DFT results

- O-site Cl dopant in a-InGaZnO4, O site originally coordinated by two Ga at 1.83 and 1.85 Å and one Zn at 1.96 Å: DD-PBE0 (remark: a learned potential made the glass; not checked against measurements; one site in one model) Fermi level, counted upwards from the conduction band minimum, at which the ion takes two electrons and parts into a neutral O vacancy and a distant ion (charge +1) 0.17 eV